With r²SCAN on r²SCAN+rVV10 geometries, we obtain for a V atom (in C3H8O2V; bonded to 2 O and H, and to O of the surface) of the adsorbed product of the step O-VO(OiPr)2* → O-VHO(OiPr)* + Me2C=O (earlier: VO(OiPr)3 binds at O-H and loses OiPr as iPrOH) on α-cristobalite SiO2(101) with 4.9 single silanols per nm² (coverage 0.61 per nm²) (remark: the product may have lower forms; less sure, as electrons probably drifted into a level that the hole pulls down) a Bader charge on core-ionised V, counting the hole's positive charge of 1.73 e and a number of electrons gained by the adsorbate on core-hole formation from Bader analysis, which overestimates the charge transfer of 0.37.
With DFT-r2SCAN, we obtain for a substitutional vanadium impurity in Cu (copper) (Fm-3m, No. 225) (108-site supercell) a q_Bader(V) of 1.02 e, a minimum V-Cu distance of 2.56 Å, an offset Δr(V) from the lattice site of 0.00 Å, a coordination number of V of 12, a relaxation volume ΔV_rel of 4.0 Å³ and an average principal value of the force-dipole tensor of 4.1 eV.